Si(GeH3)2F-GeH3 + HO2⁻ reaction in aqueous solution (Si–Ge bond oxidation, SiGe cluster model), 3 additional explicit water molecules, 1 M etchant, stepwise oxidation | ωB97M-V/C-PCM//B3LYP-D4 (remark: this method missed its lab check; the change with temperature is unreliable; rough, as its top isn't a saddle; ωB97M-V's barriers for Ge and SiGe are far above those from measured etch rates) | base-10 logarithm of the per-bond Eyring rate in s⁻¹ at 80 °C and an etchant concentration of 1 mol L⁻¹: 4.1
single Al atom adsorbed on Ir(111) | r²SCAN+rVV10 | dTS(ad–Ir), shortest, lowest-barrier hop: 2.38 Å | adatom height at the transition state of the easiest hop, relative to the clean surface's outermost atom: 1.93 Å | Bader charge at the saddle point of the lowest-barrier hop: 1.35 e | abs(μ_spin) on the adatom (Hirshfeld, easiest-hop saddle): 0.22 μ_B
gaseous Ru(allyl)Br, name: (allyl)bromoruthenium | r²SCAN-D4//ωB97X-D3(BJ) (remark: the singlet is spin-contaminated, so the true gap is probably about twice this) | singlet–triplet electronic energy gap (ES − ET): 0.36 eV
symmetric tilt boundary on the (10-15) plane of hcp hafnium, rotation axis [1-210] | r²SCAN + Landauer transport (remark: this method missed its lab check; may not be converged) | area-normalized resistance: 2.92 fΩ m² | average reflection probability R: 62.6 % | area-normalized Landauer conductance: 0.2146 ×10¹⁵ S/m²
β-Si3N4(0001) with NH2 and NH coverages of 6.0 and 6.0 nm⁻², gain peak (mostly the N-H stretch of hydrogen-bonded NH2 bonded to Mo and Si) in the infrared difference spectrum (after less before, reacting groups only, field normal to the surface, 20 cm-1 line width) of the step Mo(CO)6 → Mo(CO)5* + CO, computational cell 1.5 nm² in area | r²SCAN+rVV10 (remark: not checked against measurements; the product may have lower forms) | increase in infrared intensity per cell (equivalent single line of the same height): 36 km/mol
unsupported (001) nanosheet comprising 4 cationic layers of m-Hf0.5Zr0.5O2 (P21/c), alternating Hf and Zr planes, bare surfaces | r²SCAN+rVV10 (remark: not checked against measurements) | average bond length d_avg in cation layer 1 counted from the side where the vacuum level is higher: 2.056 Å | average bond length d_avg in cation layer 2 counted from the side where the vacuum level is higher: 2.114 Å | average bond length d_avg in cation layer 3 counted from the side where the vacuum level is higher: 2.112 Å | average bond length d_avg in cation layer 4 counted from the side where the vacuum level is higher: 2.057 Å
F-43m phase of InAs with B-for-In substitution at 6.25% of the In positions (doping level 1.1×10²¹ cm⁻³), ordered doping with neutral centers, lattice parameters constrained to undoped r2SCAN+rVV10 values, excluding spin-orbit coupling | LAK on r²SCAN geometries (remark: the same calculation in HSE06 missed its lab check) | computed dopant-induced band-gap change ΔEg between host-derived band edges: -0.232 eV
H_i defect in amorphous In-Ga-Zn oxide, cation ratio In:Ga:Zn = 1:3:6, q = -1, hydroxyl, r(O–Ga) = 1.92 Å, r(O–Zn) = 1.98 Å, r(H···O) = 1.89 Å for the next-nearest O | DFT (r2SCAN) (remark: a learned potential made the glass; this method's wavenumbers just missed their lab check) | harmonic O-H stretching frequency: 3436 1/cm | r(O–H): 0.980 Å | net charge on H by Bader partitioning: 0.61 e
Ta at the Cu(111)/TiN(111) coincidence interface with N-terminated TiN, one solute atom per 0.66 nm², with TiN strained -2.4% and -2.4% to fit a 4:3 surface-cell match at 30° rotation | DFT (PBEsol) (remark: the same calculation in r2SCAN missed its lab check; an idealized interface, with no sites tried inside the TiN; the two sides sheared, so it depends on the coverage) | Rice-Wang strengthening energy per solute atom (positive = strengthening, negative = embrittling), solute remaining on the Cu surface: 2.67 eV
Hf0.5Zr0.5O2 with the monoclinic P21/c structure, Mg acceptors on 6.25% of the cation sublattice, O-site vacancies (3.12%) providing charge compensation, in-plane cell vectors of the polar phase's (001) plane scaled by +2% biaxial strain, own orientation of lowest energy, one special quasi-random Hf15Zr15Mg2O62 cell | DFT (r2SCAN) (remark: not checked against measurements) | orientationally averaged static dielectric constant, clamped cell: 18.1 | εr,⊥ (static, clamped), long axis and twofold axis in the film's plane: 19.7 | average ion-clamped dielectric constant ε∞: 4.55 | smallest eigenvalue of the static εr tensor at zero strain change: 15.8 | intermediate principal static dielectric constant (strain-clamped): 18.8 | greatest principal value of the static relative permittivity tensor at zero strain change: 19.7
A15 trimolybdenum silicide (space group Pm-3n) | r²SCAN + Boltzmann transport with electron-phonon scattering (remark: this method missed its lab check) | intrinsic (phonon-limited) resistivity ρ at 295 K: 13.0 uOhm cm | electron mean free path at 295 K, ρλ/ρph: 7.37 nm
gaseous BH(OH2), name: aquahydridoboron | binary-encounter-Bethe (BEB) theory on Hartree-Fock orbitals with an ωB97M-V threshold (remark: not checked against measurements; a structure keeps a stray imaginary mode) | total ionisation cross section σ_ion for 8 eV electrons: 0.288 Å² | total ionisation cross section σ_ion for 10 eV electrons: 1.01 Å² | total ionisation cross section σ_ion for 12 eV electrons: 1.62 Å² | total ionisation cross section σ_ion for 15 eV electrons: 2.33 Å² | total ionisation cross section σ_ion for 20 eV electrons: 3.37 Å² | total ionisation cross section σ_ion for 30 eV electrons: 4.73 Å²
clean CoSi2(111) surface with Si–Co–Si trilayer termination, Cl atom (bonded to Si and Co of the surface) of reacted TiCl4 (split into Cl3Ti (on Co and Si) and Cl (on Co and Si)), areal coverage of 0.91 per square nanometer | RPBE ΔSCF on r²SCAN+rVV10 geometries (remark: its lab check passed, but had no case like this; other products may be lower) | Cl 2p3/2 core-level binding energy relative to EF (calibrated against one experimental peak): 198.93 eV
gas-phase reaction ZrCl3(NCO) → ZrCl3 + NCO | CCSD(T)//PBE0-D3(BJ) (remark: not checked against measurements) | bond dissociation enthalpy at 298 K: 484.6 kJ mol⁻¹
am-InGaZnO4, O atom (neighbours Ga at 1.91 Å (which has 3 O), Zn at 2.02 Å (4 O), Zn at 2.07 Å (4 O), Zn at 2.08 Å (4 O); 2.74 Å from the defect) at an O vacancy (charge 0; the missing O was bonded to 2 Ga and 1 Zn; nearest metals Ga at 1.4 Å, Ga at 1.5 Å, Zn at 2.8 Å, In at 2.9 Å and In at 3.4 Å) | DFT (r2SCAN) (remark: not checked against measurements; a learned potential made the glass; includes a lasting rearrangement of the glass; with the core hole its sign may differ) | initial-state O 1s core-level shift (CLS) from the mean O binding energy in the defect-free film: -0.09 eV | O 1s binding energy shift in the initial-state approximation, relative to the same atom without the defect: 0.58 eV
WCp2 adsorbed on W(110) | r²SCAN+rVV10//rev-vdW-DF2 (remark: the same calculation in rev-vdW-DF2 missed its lab check) | E_f [reference phases: W(s), CH4(g), H2(g)]: 9.27 eV
gaseous ZrCl3(NEtMe) | PBE0-D3(BJ) | shortest Zr–Cl bond distance between the central atom and a ligand: 2.342 Å | maximum Zr-Cl distance between the central atom and its ligands: 2.356 Å | R(Zr-N), central atom-ligand: 1.969 Å | IAO partial charge of the central Zr atom: 1.29 e | net Bader charge on the Zr center: 2.36 e
CH3O/NiSi(010) adlayer (Ni/Si-terminated substrate, axes b < a < c), slab area 1.16 × 10⁻¹⁴ cm² per cell | rev-vdW-DF2 (remark: not checked against measurements; the surface itself rearranges) | E_f/adsorbate (mean) at 8.7 per nm², gas references CH4, H2O and H2: 0.15 eV | E_f/adsorbate (mean) at 9.5 per nm², gas references CH4, H2O and H2: 0.30 eV
short-circuited Al(111)/wurtzite AlN(0001)/Al(111) capacitor, 8 cation planes thick, fcc Al strained to fit the film, abrupt single-domain model, polarized from bottom to top, with one N moved from the film's outermost layer into the electrode at the top interface, one per 58 Å², neutral cell, planes counted from the interface that the polarization points away from | r²SCAN+rVV10 (remark: not checked against measurements; an electrode reconstructed) | out-of-plane polar offset Δz(cation–anion) at cation plane 7: 0.59 Å | out-of-plane polar offset Δz(cation–anion) at cation plane 8: 0.65 Å
bare Cu(111), F atom (bonded to 3 Cu of the surface; one of 2 alike) of reacted NF3 (split into FN (on Cu) and 2 × F (on Cu)), coverage 1.14 per nm² | r²SCAN on r²SCAN+rVV10 geometries (remark: other products may be lower) | Bader charge on F in the ground state: -0.70 e | Bader charge on F in the core-hole state, including the charge of the hole: -0.06 e | core-hole-induced increase in the adsorbate's Bader electron count (overestimates CT): 0.40 | initial-state F 1s CLS range over like atoms (max − min): 0.12 eV
the gas-phase ion-pair formation e⁻ + CH2=CF → C2HF⁺ + H⁻ + e⁻, parent molecule: 1-fluorovinyl radical | PBE0-D3(BJ)//ωB97X-D3(BJ) (remark: not checked against measurements) | thermochemical reaction threshold ΔE(0 K): 12.68 eV
nickel monoaluminide (space group Pm-3m), unsupported 2.23-nm-thick nanosheet with (110) faces, made, thickness of 11 atomic planes | RPBE on rescaled r²SCAN geometries (remark: this method missed its lab check on elements' work functions) | work function: 4.63 eV
SiH3 adsorbed on hydroxylated monoclinic ZrO2(-111), with 4.5 bridging OH per nm², coverage 0.75 per nm², intact | RPBE-D3//r²SCAN+rVV10 (remark: not checked against measurements; a bond of the surface opens) | adsorption energy (negative if bound): -1.19 eV
diamond cubic elemental silicon, Fe interstitial next to the H interstitial, charge +1, spin 1, about Cs symmetry, nucleus: Si with 4 Si at 2.34 to 2.36 Å and 1 H at 2.41 Å, 4.63 Å from the atom with the most spin | DD-PBE0 on HSE06 geometries | spin density integrated over the atom's Voronoi cell: -0.007 electrons